First-principles data

| formula | space group | system | functional | remark | surface energy [J/m²] |
|---|---|---|---|---|---|
| MnNb₃O₆ (0001) | P6₃22 | - | DFT (r2SCAN) | - | 0.89 |
| Ni₅GeTe₂ (001) | I4/mmm | - | DFT (r2SCAN) | - | 0.07 |
| SrBeGeO₄ (11-20) | P6₃ | - | DFT (r2SCAN) | perhaps lowered by a distortion | 1.33 |
| Mg₃Mo₂O₉ (001) | Pnma | - | DFT (r2SCAN) | - | 0.52 |
| Ti₂₇S₅₂ (001) | C2 | - | r²SCAN+rVV10 | - | 0.15 |
| NaAlSnP₂ (10-11) | R3m | - | r²SCAN+rVV10 | may be polar | 0.84 |
| Al2SbAs | R3m | (10-11) surface | r²SCAN+rVV10 | - | 0.93 |
| TlDyS2 | R-3m | (0001) surface | r²SCAN+rVV10 | - | 0.33 |